Crystal, Symmetry, Theory, Formation energy [eV per atom], lab value
Ge20Si3, #223, DFT-r2SCAN, 0.06, -
ZrSe2, Fd-3m, DFT-HSE06, -1.54, -
HgSc2Se2S2, #164, r2SCAN+rVV10, -1.44, -
Ti2Fe4AlSiH, Pmmm, DFT-r2SCAN, -0.34, -
Se8S, #5, DFT-r2SCAN, 0.01, -
β-MgMoO4, C2/m, DFT-r2SCAN, -2.49, "formation enthalpy -1400.4 kJ/mol (monoclinic, 298 K)"
Cs4In3AlSi2P8, #16, r2SCAN+rVV10, -0.55, -
CsTh6Al9Si7As2, #187, DFT-r2SCAN, -0.54, -
Ta5W17SiSb, I4mm, DFT-r2SCAN, -0.04, -
V7N9, #162, DFT-r2SCAN, -1.02, -
BiScS3, #161, DFT-r2SCAN, -1.27, -
Cs12(HF)(SH)6(SeH)4Te, #6, r2SCAN+rVV10, -1.01, -
B6PoO12, #148, DFT-r2SCAN, -2.07, -
Zn35Pd2O39, #143, DFT-HSE06, -1.40, -
KVO2(SO4)·3H2O, P21, r2SCAN+rVV10, -1.60, -
Cs2TiO3, Cmcm, DFT-HSE06, -2.46, -